Within r²SCAN, trirutile magnesium tantalate is found to have a mean linear thermal expansion (100 K) of 3.2 ppm/K, a mean linear thermal expansion (200 K) of 5.5 ppm/K, a mean linear thermal expansion (300 K) of 6.9 ppm/K, a mean linear thermal expansion (400 K) of 7.6 ppm/K, a mean linear thermal expansion (500 K) of 8.0 ppm/K and a mean linear thermal expansion (700 K) of 8.4 ppm/K. Within r2SCAN + SOC, ordered Ba0.5Sr0.5TiN2 in P4mm (remark: The undoped crystal's own electrons and holes change the coefficient by 10 μV/K or more up to 10¹⁸ per cm³ at 900 K, and the second set's often at heavier doping and lower temperature too. Those values hang on the gap, and on giving electrons and holes the same relaxation time. r2SCAN usually makes a gap too narrow. HSE06 gives these bands a gap of 1.83 eV) is found to have a undoped carriers of each sign (600 K) of 4.4e+15 per cm³ and a undoped carriers of each sign (900 K) of 2.6e+17 per cm³.